Computed values

Compound & Method & Formation energy from the elements [eV atom⁻¹] \\
\hline
chalcopyrite magnesium silicon diphosphide & DFT (PBE) & -0.44 \\